DFT results

crystal	space group	system	theory	remark	result
bulk GaAs (F-43m) in which 1.56% of the gallium sites are occupied by zirconium (impurity density 3.4×10²⁰ cm⁻³)	-	periodic charge-neutral doping, pristine r2SCAN lattice constants, SOC not included	TASK on r²SCAN geometries	not checked against measurements	cell volume times rms matrix element of the dopant potential between conduction states separated by 0.96 Å⁻¹ and lying 0.43 eV from the band edge 59 eV Å³
H-transfer step from adsorbed HCOOH to the Ir(100) surface, HCOOH* → COOH* + H*	-	-	non-spin-polarized r²SCAN+rVV10//rev-vdW-DF2	the same calculation in rev-vdW-DF2 missed its lab check; these minima needn't be the lowest	E_TS − E_min, with min the local minimum just before the transition state 0.086 eV; intrinsic reverse barrier from the local minimum adjoining the transition state on the product side 1.173 eV
MoP	P-6m2	free-standing (11-20) nanofilm (thickness 1.13 nm), 7 atomic layers thick, top surface covered by an ordered oxygen overlayer at 5.6 atoms nm⁻², T = 300 K, current ∥ [0001]	RPBE on rescaled r²SCAN geometries	not checked against measurements; functionals differ widely on its moments	width-normalized ballistic conductance 6.01 G₀/nm; area-normalized ballistic conductance 0.409 ×10¹⁵ S/m²; ballistic G/A as a fraction of the bulk value 0.555; σ/σ_bulk in the constant relaxation time approximation with τ = τ_bulk 0.310
corundum (Al2O3)	-	Si-Si pair (Si_Al–Si_Al), most stable configuration of each charge state	r²SCAN	not checked against measurements	min eig(P_ij), elastic dipole tensor, q = -2, E_F − E_VBM = 0 (positive for expansion) 19.6 eV; intermediate principal value of the force dipole tensor (elastic dipole, positive for dilation of the crystal) in the -2 charge state, E_F at the valence band top 42.1 eV; largest eigenvalue of the defect force-dipole tensor at charge -2, with the Fermi level at the valence band edge (positive when the defect expands the lattice) 42.1 eV
bare Cu(111) surface	-	Mo atom (in F5Mo; bonded to 5 F, and to Cu of the surface) of the adsorbed product of the step MoF6 → MoF5* + F*, at a coverage of 1.14/nm²	RPBE ΔSCF on r²SCAN+rVV10 geometries	not checked against measurements; may be in another magnetic state; the product may have lower forms; less sure for a transition metal in a compound	E_B(Mo 3d5/2) + Φ(adsorbate-free surface) − E_B(Mo 3d5/2 of Mo bonded to 6 F in gas-phase MoF6) -9.18 eV
hydroxylated β-Ga2O3(010) (5.8 terminal OH/nm², 5.8 bridging OH/nm²)	-	C atom (in C2H5O; bonded to 2 H, O and C) of the adsorbed product of the step OH* + EtOH → OEt* + H2O, at a coverage of 0.73/nm²	r²SCAN ΔSCF on r²SCAN+rVV10 geometries	its lab check passed, but had no case like this; the product may have lower forms	BE(C 1s) relative to E_vac of the surface prior to adsorption (single-line experimental calibration) 290.92 eV
bare Al(111) surface	-	C atom (in C2H5; bonded to 2 H and C, and to Al of the surface; one of 2 alike) of the adsorbed product of the step ZnEt* → Zn* + Et* (earlier: ZnEt2 dissociates at its bond to Et), at a coverage of 0.91/nm²	r²SCAN on r²SCAN+rVV10 geometries	the product may have lower forms	Q_Bader of C (ground state) -0.61 e; final-state partial charge on C from Bader analysis, including the charge of the core hole -1.30 e; adsorbate's uptake of Bader electrons in response to core ionisation (overstates the charge transfer) 0.40; initial-state ΔBE(C 1s) range across like atoms (max − min) 0.19 eV
m-ZrO2(-111) surface hydroxylated with 4.5 bridge-bonded OH per nm²	-	reaction O-H* + ZrCp(NMe2)3 → O-Zr(C5H5)(NMe2)2* + HNMe2 (first ligand exchange), 1.33 nm² slab cell	rev-vdW-DF2//r²SCAN+rVV10	r2SCAN+rVV10 missed its lab check on barriers; the path ends above the lowest product, and the step's own rise may be far lower; the saddle covers only part of the step; the saddle may be that of another motion	overall energy barrier including desorption (largest rise from any state to a later one) 0.24 eV
the reactant complex of the gas-phase protolysis MoCl5 + CH3CH2OH → Mo(CH3CH2O)Cl4 + HCl	-	doublet	PBE0-D3(BJ)//ωB97X-D3(BJ)	not checked against measurements	298 K enthalpy referenced to the isolated reactants -67.8 kJ/mol
wurtzite AlN	P63mc	Li on Al's site next to Zn on Al's site, charge 0, spin 3/2, about Cs symmetry, nucleus: Zn with 4 N at 1.98 to 2.04 Å, part of the defect, 3.78 Å from the atom with the most spin	r²SCAN on HSE06 geometries	the isotropic part lacks core polarization	⁶⁷Zn isotropic hyperfine interaction A_iso -12.4 MHz; axial hyperfine parameter b(⁶⁷Zn) (where A∥ = a + 2b) 2.47 MHz
IrSi	Pnma	Ir-site Ag	optB86b-vdW on r²SCAN geometries	not checked against measurements	solution energy of Ag relative to bulk Ag and bulk Ir 1.31 eV
short-circuited Cu/PbZr0.5Ti0.5O3/Cu heterostructure (tetragonal P4mm film, all layers (001)-oriented)	-	16 cation planes thick, ending in (Zr,Ti)O2 below and PbO above, ordered alloy, fcc Cu strained to fit the film, single domain, polarized toward the top interface	r²SCAN+rVV10	not checked against measurements	out-of-plane electric field E_film (negative if opposed to the polarization P) -1.5 MV/cm
ferroelectric Pca2_1 Hf0.5Zr0.5O2(001) film sandwiched between Ta-terminated TaN(111) electrodes under short-circuit conditions	-	8 cation planes thick, ordered alloy, rock-salt TaN strained to fit the film, abrupt single-domain model, polarization counted from cubic fluorite, with 1/2 F added for each outermost cation at its top interface, polarized toward the top interface, planes counted from the interface that the polarization points away from	r²SCAN+rVV10	not checked against measurements; an electrode reconstructed	Bader charge averaged over the cations in cation plane 1 2.28 e; Bader charge averaged over the cations in cation plane 2 2.66 e; Bader charge averaged over the cations in cation plane 3 2.67 e; Bader charge averaged over the cations in cation plane 4 2.67 e; Bader charge averaged over the cations in cation plane 5 2.67 e; Bader charge averaged over the cations in cation plane 6 2.67 e
the reaction N2O* → N2* + O* on Ru(0001) precovered with 1.3 dmpd per nm²	-	1.59 nm² cell, dmpd: 2,4-dimethylpentadienyl	RPBE//rev-vdW-DF2	-	activation barrier relative to the adsorbed reactant 0.14 eV; reverse activation energy relative to the separately adsorbed products 2.92 eV; saddle-point energy with respect to the gaseous reactant -0.27 eV
amorphous indium zinc oxide with an atomic In:Zn ratio of 1:5	-	O atom (bonded to 1 In and 3 Zn; 2.80 Å from the defect) at an O vacancy (charge +2; the missing O was bonded to 3 In and 1 Zn; nearest metals In at 2.3 Å, In at 2.4 Å, In at 2.7 Å, Zn at 2.8 Å and Zn at 3.2 Å)	LAK on r²SCAN geometries	such values missed their lab check; a learned potential made the glass	¹⁷O quadrupolar coupling constant C_Q 4.43 MHz
Mo((CH3)3CN)2(N(CH3)2)2 adsorbed on Mo(321) precovered with 7.8 O per nm²	-	simulation cell of 1.67 nm² in the surface plane	rev-vdW-DF2	the layer rearranges into a higher form than its reference, and a lower one may exist; it may split as it lands	q_Bader(ads) -1.21 e; ΔΦ_ads -0.87 eV; highest unscaled harmonic adsorbate frequency ω_max 3092 cm^-1